Simulation summary

In3Ga2Sb2As3 [R3m] by revPBE+D3(BJ) (remark: doubtful: it includes the strain energy of another functional's geometry) → heat of formation -0.1 eV/atom
LiAgTaNbO6 [C2, no. 5] by GW (G0W0 from PBE) → calculated band gap 4.1 eV
α-cadmium indium selenide, -0.5% biaxial strain in the (001) plane by HSE06@PBE → calculated smallest valence-to-conduction band gap at the same k-point 1.696 eV; vs measured: unstrained CdIn2Se4 (α, P-42m): smallest direct gap = 1.65 eV (thermoreflectance)
tellurium-I by PBE+D3(BJ) → a 4.315 angstrom, c lattice constant 5.967 angstrom, ρ_calc 6.606 g cm⁻³, average nearest-neighbour interatomic distance 2.916 angstrom, shortest Te–neighbor distance in the first coordination shell 2.916 angstrom, maximum first-shell bond length around tellurium 2.916 angstrom; vs measured: a = 4.45, c = 5.93 Å (298 K), density = 6.25 g/cm³ (hexagonal chains, 298 K)
indium copper oxide (InCu7O4) [C2/m, no. 12] by PBE+D4 → directionally averaged hole effective mass (harmonic mean) 1.378 m_0
CdSnSiGeO7 [P1, no. 1] by PBE → calculated band gap 2.1 eV
Ca3SiSe [Imma], -3% biaxial strain in the (001) plane, other dimensions held by PBEsol (remark: without LO-TO splitting) → maximum zone-center phonon frequency (no LO-TO splitting) 318 cm⁻¹
W3SnS4Te4 [P3m1, no. 156] by PBE+D3(BJ) (remark: doubtful) → density of electronic states g(E) within roughly 0.4 eV on either side of the Fermi level 0.193 states/eV per atom
Sn3Si2C3 [P3m1, no. 156] by rev-vdW-DF2 → density of electronic states g(E) within roughly 0.2 eV on either side of the Fermi level 0.189 states/eV per atom
In3GaSe3S [P3m1] by PBE+D3(BJ) → heat of formation -0.5 eV/atom
intermetallic MnFePtCo5 [Pmmm, no. 47] by SevenNet-0 (machine-learned potential) → V/N 12 Å³ per atom
Li2PdP2O7 [Imma, no. 74] by rSCAN (remark: doubtful: it includes the strain energy of another functional's geometry) → heat of formation -2.2 eV/atom